| Compound | Space group | System | Functional | Remark | Result |
|---|---|---|---|---|---|
| bare iridium (111) substrate | - | band of the bend of IrH bonded to 9 Ir (the higher in wavenumber of 2 such; one mode per cell) at the reacting site before the step Br* + H* → HBr (earlier: HBr dissociates at a bond to H), computational cell 1.0 nm² in area | DFT-PBEsol | not checked against measurements | out-of-plane IR intensity per cell 0.2 km/mol |
| bixbyite indium oxide | Ia3̄, #206 | (Ga_{In}–N_{O}) defect complex, charge 0, spin 1/2, on the In site with 6 O at a mean 2.19 Å, about C1 symmetry, nucleus: In with 6 O at 2.13 to 2.23 Å, 4.19 Å from the atom with the most spin | PBEsol on HSE06 geometries | - | Voronoi spin population of the atom 0.001 electrons |
| Ga dangling bond back-bonded to three N atoms near the interface of SiO₂ on the polar faces of Al₀.₂₅Ga₀.₇₅N | - | 0.6 Å into the Al0.25Ga0.75N from interface 1, the metal face, (0001), of Al0.25Ga0.75N against SiO2, total charge 0, reaction: among the atoms of Ga• + H2O, a step that breaks Ga-O and O-H and forms Al-O, Ga-H, Ga-O and Ga-O | hybrid DFT (HSE06) | one path at one site in one model; an end point may not be fully relaxed; may include a change elsewhere in the stack; the end is hardly a minimum; the reactants have a lower arrangement; the products have a lower arrangement; not checked against measurements | reaction energy 1.80 eV |
| a-SiO₂ with OH coverage of 4.1 nm⁻² | - | C atom (in a molecule with no bond to the surface; bonded to H, 2 C and Ru; C-C 1.42 Å, C-Ru 2.22 Å; one of 6 alike) of intact adsorbed (benzene)(1,3-cyclohexadiene)ruthenium, adsorbed at an areal density of 0.69/nm² | PBEsol ΔSCF on r2SCAN+rVV10 geometries | not checked against measurements; one small patch, and a learned potential made the glass; the surface is metastable, as it has a lower form | core-level C 1s binding-energy shift (relative to C bonded to H, 2 C and Ru in gaseous Ru(C6H6)(chd), a mean over 6 such atoms) -0.22 eV |
| ordered AlSb₀.₅As₀.₅ | P4̄m2, #115 | Nb_{Al} defect, chemically ordered alloy | r2SCAN+rVV10 with HSE06 band edges | such peaks were too low in GaN | emission maximum assuming radiative electron capture by a center of charge +1 0.79 eV |
| hydroxylated (11̄02) face of α-Al₂O₃ with 4.1 singly coordinated and 4.1 multiply coordinated OH groups per nm² | - | band of the O-H stretch of hydrogen-bonded OH bonded to three Al (the higher in wavenumber of 2 such; one mode per cell) at the reacting site after the step O-H* + HfCl4 → O-HfCl3* + HCl, computational cell 1.2 nm² in area | DFT-PBEsol | not checked against measurements; the product may have lower forms | out-of-plane IR intensity per cell 120 km/mol |
| AlH3(N(CH3)3) adsorbed on Al-terminated Al3Ta(110) precovered with 7.2 Cl per nm² | - | slab area 1.4 × 10⁻¹⁴ cm² per cell | RPBE//rev-vdW-DF2 | the same calculation in rev-vdW-DF2 missed its lab check on clean surfaces; the surface itself rearranges; an adsorbed state may be short-lived; the layer has a lower arrangement that the search missed; may include a further rebuilding of the surface | ΔE_ads (negative for stable adsorption) -0.14 eV |
| ZrCl₄ on the Al-terminated (110) surface of D0₂₃ ZrAl₃ | - | - | rev-vdW-DF2 | - | adsorption-induced change in zero-point energy 0.02 eV; net charge of the adsorbed species by Bader analysis -1.52 e; adsorption-induced work function change at a coverage of one adsorbate per 1.47 nm² 0.18 eV; maximum harmonic vibrational wavenumber of the adsorbate 292 cm-1 |
| clean (112̄0) surface of the 4H polytype of SiC | - | surface C atom (bonded to 3 Si, and to C of the adsorbate; level with the adsorbate-free surface's top heavy atom) beside intact adsorbed acetylacetone (enol), adsorbed at an areal density of 0.93/nm² | r2SCAN on r2SCAN+rVV10 geometries | at best metastable, as a reacted form is lower | initial-state Bader charge of C (no core hole) -2.10 e; q_Bader(C) with the core hole (hole charge included) -2.00 e |
| ordered Hf₀.₅Zr₀.₅O₂ | Pc, #7 | (Ti_{Hf}–Hᵢ) defect complex, polar orthorhombic phase, Hf and Zr in alternate (001) planes, charge -2, spin 1/2, about C1 symmetry, nucleus: O with 1 Ti at 2.05 Å, 2 Zr at 2.06 to 2.09 Å and 1 H at 2.32 Å, 2.05 Å from the atom with the most spin | hybrid DFT (HSE06) | - | principal component of A(¹⁷O) with the smallest absolute value 1.59 MHz; intermediate-magnitude principal value of the ¹⁷O hyperfine tensor 4.09 MHz; ¹⁷O A-tensor eigenvalue of largest magnitude 4.67 MHz; core contribution to the ¹⁷O Fermi contact term -1.28 MHz |
| Al₇BN₈ | Cm, #8 | Cᵢ defect, chemically ordered alloy | DFT (r2SCAN) | the spin is unsure; a lower state may be missing | number of unpaired electrons (q = +1) 1 |
| CH₃CH₂O on Ru(0001) with 2.9 preadsorbed CH₂CHCH₂ per nm² | - | slab area 1.02 × 10⁻¹⁴ cm² per cell | r2SCAN+rVV10//rev-vdW-DF2 | the same calculation in rev-vdW-DF2 missed its lab check on clean surfaces | formation energy taking CH₄(g), H₂O(g) and H₂(g) as reference states 0.94 eV; shift in adsorption energy vs. the clean surface (positive if weaker) 0.22 eV |
| purple plague (AuAl₂) | Fm3̄m, #225 | Pt_{Au} defect, Δμ_i ≤ 0 and vacancy E_f ≥ 0 as the only bounds on the rich limits, no limits from other compounds | optB86b-vdW on r2SCAN geometries | not checked against measurements | heat of solution of bulk platinum at the Au-rich limit -1.50 eV; heat of solution of bulk platinum at the Al-rich limit -2.82 eV |
| gaseous SnBr | - | name: tin monobromide | binary-encounter-Bethe (BEB) theory on Hartree-Fock orbitals with an ωB97M-V threshold | this method missed its lab check | total electron-impact ionization cross section at the peak 9.09 Å² |
| V_O with added S near the a-SiO₂/a-InGaZnO₄ interface | - | d_int = 6.4 Å (in a-InGaZnO₄, from interface #1) | hybrid DFT (HSE06) | one site in one model | net magnetic moment (spin only) in charge state +5 1 Bohr magnetons; shortest bond distance from the S atom, to a neighbouring O, charge state +5 1.494 Å; IAO charge of the S atom, charge state +5 1.32 e; max. Hirshfeld spin per atom (S, q = +5) 0.38 Bohr magnetons |
| hydroxylated monoclinic ZrO2(-111), with 4.5 bridging OH per nm² | - | N atom (bonded to 2 C and Sn, and to Zr of the surface; one of 2 alike) of intact adsorbed Sn(NMe2)4, coverage 0.75 per nm² | HSE06 ΔSCF on r2SCAN+rVV10 geometries | its lab check passed, but had no case like this; a bond of the surface opens | N 1s binding energy (referenced to the vacuum level of the adsorbate-free surface, calibrated to one measured line) 403.02 eV |
| bare Mo(110) slab | - | Si atom (bonded to O and 3 C) of intact adsorbed SiMe3(OH), adsorbed at an areal density of 0.89/nm² | r2SCAN+rVV10 | - | length of the Si–O bond 1.71 Å; d_min(Si–C) 1.85 Å; longest Si–C bond 1.86 Å; height relative to the topmost heavy atom of the surface before adsorption 3.8 Å |
| CuAl2 | I4/mcm | free-standing 1.12 nm thick (101) film, 18 atomic layers, both faces Al-terminated and cut 0.34 Å above the next Cu layer, with 4.3 N atoms/nm² adsorbed in an ordered layer on the top face, 300 K, current along [010] | DFT (r2SCAN) | not checked against measurements; partly reconstructed from the ideal cut | ballistic conductance per unit width 6.42 G₀/nm; ballistic Landauer conductance per cross-sectional area G/A 0.443 ×10¹⁵ S/m²; ballistic conductance per area normalized to the bulk value 0.477; CRTA conductivity divided by the bulk value at identical τ 0.239 |
| P_Si at a Si dangling-bond site backed by three Si atoms near the Si(001)/Al₂O₃ interface | - | in the silicon layer, 0.6 Å away from interface 2 with Al₂O₃, bottom (001) face | hybrid DFT (HSE06) | one site in one model | net magnetic moment (spin only) in charge state 0 0.00 Bohr magnetons; shortest bond distance from the P atom, to a neighbouring Si, charge state 0 2.286 Å; IAO charge of the P atom, charge state 0 -0.28 e |
| gaseous InCl3(CO) | - | name: carbonyltrichloroindium | binary-encounter-Bethe (BEB) theory on G0W0 levels//ωB97X-D3(BJ) | this method missed its lab check | total electron-impact ionization cross section at the peak 16.5 Å² |
| amorphous In-Zn-O with In:Zn = 2:1 | - | O atom (bonded to 3 In; 3.62 Å from the defect) at an O vacancy (charge +2; the missing O was bonded to 2 In and 1 Zn; nearest metals Zn at 1.5 Å, In at 2.1 Å, Zn at 2.7 Å, In at 2.9 Å and Zn at 3.1 Å) | LAK on r2SCAN geometries | such values missed their lab check; a learned potential made the glass | ¹⁷O quadrupole coupling constant (C_Q) 5.09 MHz |
| breaking of the Sc-O bond in a cluster model of Sc₂O₃, Sc(OH)F(H₂O)-OSc(OH)₂(H₂O), by aqueous H₂O₂ along a pathway that preserves the latter's O-O bond | - | 3 additional explicit H₂O, etchant at 1 mol L⁻¹, path starting with binding of the new group at the metal center | r2SCAN-D4/SMD//B3LYP-D4 | this method missed its lab check; the metal has fewer neighbors than in many solids, so may react far more easily than its film; the metal may hold too few waters; ωB97M-V's barriers on metals are below measured ones; forms with a further bridge, which can be much lower, were left out | Gibbs free energy of activation ΔG‡ at 25 °C for the greatest climb from the reactants or any previously reached minimum (whether or not on the path) 39.4 kJ mol⁻¹; log10 of the per-bond transition state theory rate in s⁻¹ at 25 °C in 1 M etchant 5.9 |
| ScAl | Pm3̄m, #221 | Li diffusion by exchange with a vacancy, Sc-site species + V_Sc pair, chemical-potential range cut off by elemental precipitation or spontaneous vacancies, stability against other compounds not imposed | PBEsol on r2SCAN geometries | the same calculation in r2SCAN missed its lab check; the whole cell distorts, so it may depend on the cell's size; an upper bound; diffusion in real samples may be far faster | Q with thermal equilibrium vacancies (Sc-rich limit) 3.03 eV; Q with thermal equilibrium vacancies (Al-rich limit) 2.10 eV |
| gallium phosphide (GaP) | - | (N_{P}–V_{P}) defect complex, charge -1, atom: N with 4 Ga at 2.02 to 2.08 Å, part of the defect | DFT (r2SCAN) | - | ground-state partial charge on nitrogen from Bader analysis -1.36 e |